{"formula": "NaBaP3O6N3H3", "sg": "C2/m", "xc": "DFT-r2SCAN", "dimensionless Fröhlich coupling strength for electrons": 2.98, "polaron binding energy E_pol (electron) [meV]": 147, "effective mass of the electron polaron [m_0]": 0.94, "hole–LO-phonon Fröhlich coupling α_h": 8.32, "effective LO phonon energy ħω_LO [meV]": 47}
{"formula": "AlTe (aluminium monotelluride)", "sg": "R3m", "xc": "r²SCAN+rVV10 and r²SCAN", "dimensionless Fröhlich coupling strength for electrons": 0.288, "polaron binding energy E_pol (electron) [meV]": 10, "effective mass of the electron polaron [m_0]": 0.37, "hole–LO-phonon Fröhlich coupling α_h": 0.350, "E_b (hole polaron) [meV]": 13, "hole effective mass including the polaron correction [m_0]": 0.42}
{"formula": "AgAlSe2 (silver aluminum diselenide)", "sg": "P-4m2", "xc": "r²SCAN+rVV10 and r²SCAN", "dimensionless Fröhlich coupling strength for electrons": 0.341, "polaron binding energy E_pol (electron) [meV]": 12, "effective mass of the electron polaron [m_0]": 0.17, "hole–LO-phonon Fröhlich coupling α_h": 0.793, "E_b (hole polaron) [meV]": 28, "hole effective mass including the polaron correction [m_0]": 1.1}
{"formula": "beta-beryllium monoxide", "xc": "DFT-r2SCAN", "dimensionless Fröhlich coupling strength for electrons": 1.54, "polaron binding energy E_pol (electron) [meV]": 213, "effective mass of the electron polaron [m_0]": 0.79, "hole–LO-phonon Fröhlich coupling α_h": 3.12, "E_b (hole polaron) [meV]": 442, "hole effective mass including the polaron correction [m_0]": 4.6}
{"formula": "Ba8In8O19", "sg": "Cm", "xc": "DFT-r2SCAN", "dimensionless Fröhlich coupling strength for electrons": 2.05, "polaron binding energy E_pol (electron) [meV]": 105, "effective mass of the electron polaron [m_0]": 0.79, "effective LO phonon energy ħω_LO [meV]": 50}
{"formula": "La4Bi2S9", "sg": "Pnma", "xc": "r²SCAN+rVV10 and r²SCAN", "dimensionless Fröhlich coupling strength for electrons": 1.39, "polaron binding energy E_pol (electron) [meV]": 47, "effective mass of the electron polaron [m_0]": 1.0, "hole–LO-phonon Fröhlich coupling α_h": 1.72, "E_b (hole polaron) [meV]": 59, "hole effective mass including the polaron correction [m_0]": 1.5}
{"formula": "Cs2Al2O(PO4)2", "sg": "P-1", "xc": "DFT-r2SCAN", "dimensionless Fröhlich coupling strength for electrons": 3.80, "polaron binding energy E_pol (electron) [meV]": 146, "effective mass of the electron polaron [m_0]": 1.1, "hole–LO-phonon Fröhlich coupling α_h": 16.8, "effective LO phonon energy ħω_LO [meV]": 36}
{"formula": "Sr2ZnSbN", "sg": "P21/m", "xc": "r²SCAN+rVV10 and r²SCAN", "dimensionless Fröhlich coupling strength for electrons": 1.14, "polaron binding energy E_pol (electron) [meV]": 38, "effective mass of the electron polaron [m_0]": 0.92, "hole–LO-phonon Fröhlich coupling α_h": 0.800, "E_b (hole polaron) [meV]": 26, "hole effective mass including the polaron correction [m_0]": 0.28}